r2SCAN+rVV10 run on WC(10-11)/MgO2H2(0001) interface (remark: this method failed a lab check: work of separation) finished: work per unit area to separate the interface into two free surfaces = 0.782 J/m2
r2SCAN+rVV10 with HSE06 band edges run on monoclinic MoTe2(001) on top of MgO(100) (remark: this method failed a lab check: a barrier's change between two metals on one substrate) finished: electron injection barrier = 4.94 eV, hole injection barrier = 1.75 eV
r2SCAN meta-GGA run on Sc6Tl2O (Fm-3m) finished: mass density = 6.39 g/cm³, E_compound − E_competing phases = 15 meV per atom, E_coh = 4.43 eV/atom, N(E_F) = 0.62 per eV per atom
r2SCAN+rVV10 run on CuGaS2(110)/RbDyO2(10-14) interface finished: work per unit area to separate the interface into two free surfaces = 0.754 J/m2, minimum interfacial distance = 1.82 Å, interface dipole potential step ΔV = 2.18 eV
r2SCAN+rVV10 run on NiTiO3(0001)/hexagonal CdSe(0001)A interface finished: work per unit area to separate the interface into two free surfaces = 0.958 J/m2, minimum interfacial distance = 2.39 Å, interface dipole potential step ΔV = -0.846 eV
r2SCAN meta-GGA run on orthorhombic molybdenum nickel boride finished: net spin moment = 0.00 Bohr magnetons per atom
r2SCAN+rVV10 run on ThO2(111)/YOF(0001) interface finished: work per unit area to separate the interface into two free surfaces = 1.49 J/m2, minimum interfacial distance = 2.48 Å, interface dipole potential step ΔV = -0.475 eV
r2SCAN+rVV10 run on Ta2C(01-11)/NbO(100) interface finished: work per unit area to separate the interface into two free surfaces = 4.32 J/m2, minimum interfacial distance = 2.25 Å, CPD = 1.09 eV